DFT results

tetragonal Ga4MnZnSe8 (P-4)
functional: r²SCAN+rVV10 shifted to the HSE06 gap
refractive index at 589 nm (across c): 2.76
refractive index at 589 nm (along c): 2.75

monoclinic MnCd2SbO6 (C2/m)
functional: r²SCAN+U shifted to the HSE06 gap
refractive index at 589 nm (at 60° from a): 2.08
refractive index at 589 nm (along b): 2.21
refractive index at 589 nm (at 28° from c): 2.28

Th2S3-type Ti2O3
functional: r²SCAN+U shifted to the HSE06 gap
refractive index at 589 nm (along a): 4.14
refractive index at 589 nm (along b): 4.55
refractive index at 589 nm (along c): 3.96

tetragonal Cu2SrS2 (I41/amd)
functional: r²SCAN shifted to the HSE06 gap
refractive index at 589 nm (across c): 2.44
refractive index at 589 nm (along c): 2.43